Calculations on zinc-blende boron nitride with DFT (r2SCAN) yield a rms displacement along one axis (B, 0 K) of 4.4 pm, a rms displacement along one axis (B, 300 K) of 4.8 pm, a rms displacement along one axis (N, 0 K) of 4.0 pm and a rms displacement along one axis (N, 300 K) of 4.4 pm.